r2SCAN predicts that CdZn3SeTe3 (Amm2) (-0.5% biaxial strain in the (010) plane) has a lowest optical phonon at the zone centre (negative if imaginary) of 39.40 cm⁻¹, a mean electronic relative permittivity of 7.490 and a long-wavelength refractive index (mean over directions) of 2.737. PBEsol gives Hf2TiZrN4 (P2/m) a lowest optical phonon at the zone centre (negative if imaginary) of 119.2 cm⁻¹, an electron-phonon coupling constant λ of 0.726 and an electrons' mean free path at 300 K of 4.470 nm.